According to r2SCAN meta-GGA, substitutional P on the Si site at the NiSi(100)/Si(111) interface (1.3 x 10^14 cm^-2) (remark: the contact is strongly strained; the reference site may not be converged; an idealized interface; this method failed its lab check) has a segregation energy relative to bulk silicon of -0.70 eV, a segregation energy E_seg from the NiSi interior of -0.50 eV and a transfer energy from bulk Si to bulk NiSi of -0.20 eV.
According to r2SCAN+rVV10 with HSE06 band edges, rhombohedral ZnSnO3(11-20) covered by orthorhombic NbB(001) (remark: this method failed a lab check: a barrier's change between two metals on one substrate) has an electron injection barrier of -0.02 eV and a hole injection barrier of 3.16 eV.
At the r2SCAN+rVV10 level, a film of cubic TaIr3(100) on cubic GeTe(100) shows a shortest distance across the interface of 2.41 Å and an interfacial dipole of 0.73 eV.
According to a dielectric-dependent hybrid with spin–orbit coupling, YScO3/Sr0.5Pb0.5Zr0.25Hf0.75O3 on PrScO3(001) has a VBO (first layer − the second layer) of -0.724 eV, a calculated bandgap of the first layer of 6.354 eV and a calculated bandgap of the second layer of 4.228 eV.
At the r2SCAN+rVV10 level, a film of monoclinic Ta2O5(100) on orthorhombic GeS(100) shows a work of separation of 0.38 J/m2, a shortest distance across the interface of 2.48 Å and an interfacial dipole of 0.12 eV.
At the HSE06 with spin–orbit coupling level, the MgS–ZnS1−xTex (x = 0.375) heterointerface, pseudomorphic on GaAs(110) shows a CBO (second layer − the first layer) of -0.537 eV, a VBO (first layer − the second layer) of -2.008 eV, a calculated bandgap of the first layer of 4.532 eV and a calculated bandgap of the second layer of 1.987 eV.
According to r2SCAN meta-GGA, YNi on F-terminated diamond(001) has an interfacial energy γ of -3.42 J/m2.
At the HSE06 with spin–orbit coupling level, In0.5625Al0.4375As0.6875Sb0.3125/GaSb on GaSb(110) shows a CBO (second layer − the first layer) of 0.355 eV, a VBO (first layer − the second layer) of -0.544 eV, a calculated bandgap of the first layer of 0.782 eV and a calculated bandgap of the second layer of 0.593 eV.